HSE gives Si→Te substitution at the CoSi2(001)/Si(001) interface (7-fold coordination model) (1.69·10¹⁴ at./cm²) (remark: a lone dopant may differ; an idealized interface; the same calculation in r2SCAN failed its lab check) an electron barrier of 0.60 eV and a hole barrier of 0.55 eV. r²SCAN predicts that S in place of Si at the interface of SiO2 on Si(110), abrupt model (1.59×10¹⁴ per cm²) (remark: another sort of site lies lower; energies inside the oxide are probably several eV too high; an idealized interface; this method failed its lab check) has an energy relative to the main interface site (in place of Si, in the interior of SiO2) of 8.45 eV and an energy relative to the main interface site (in place of O, in the interior of SiO2) of -0.81 eV. r²SCAN with hybrid band edges gives a-Lu0.7Hf0.3O1.65 on 4H-SiC (remark: a learned potential made the glass; this method failed a lab check: barrier for electrons) an electron barrier of 0.486 eV. r²SCAN+rVV10 gives the Pt(001)–monoclinic tungsten trioxide-structured WO3(−101) interface (remark: this method failed a lab check: a work of adhesion's change between two substrates) a work of separation of 0.53 J/m², a work of adhesion (at most twice the metal's surface energy) of 0.53 J/m² and a contact angle of 142 degrees.